Formula  Symmetry  Method  Remark  Highest-frequency Γ mode without LO–TO splitting [cm⁻¹]
Co2 Cu2 Ni1  R-3m, #166  PET-OMat-S (machine-learned potential)  without LO-TO splitting  273
Ti4RhCo  P4/mmm  SevenNet-l3i5 (machine-learned potential)  without LO-TO splitting  274
Ge2 Si1 Ti3 Zr3  P-62m, #189  GGA-PBEsol  without LO-TO splitting  437
Co1 Rh4  R-3m, #166  r²SCAN  doubtful; without LO-TO splitting  262
In4 Rh1  P4/mmm, #123  GGA-PBEsol  without LO-TO splitting  187
Pd5 V4  I4/mmm, #139  MEAM (force field)  without LO-TO splitting  239
C1 Si2 Sn1  Fmm2, #42  PET-OMat-S (machine-learned potential)  without LO-TO splitting  679
Cu3 Pt4  I4/mmm, #139  GGA-PBEsol  without LO-TO splitting  247